Simulation summary

| crystal | symmetry | method | result |
|---|---|---|---|
| Tl4GeBr6 | P4/mnc | r2SCAN+rVV10 | n(Br 4p) per atom summed over filled states 5.3; occupied Br 4p band center relative to the valence band maximum -2.04 eV |
| CrPSe2S2 | C2/m | HSE06 | calculated energy band gap 1.46 eV |
| yttrium orthoniobate (YNbO4) | P2/c | r2SCAN + SOC | valence-band spin splitting 0.00 meV; coefficient α of the SOC-induced valence-band spin splitting 0.00 eV Å; magnitude of the conduction-band spin splitting 0.00 meV; CB spin-splitting coefficient α 0.00 eV Å |
| Ag2HgCdF8 | F222 | r²SCAN | c-axis hole effective mass 3.4 m_0; hole mass along the a-axis 3.9 m_0; hole effective mass along the b axis 25 m_0 |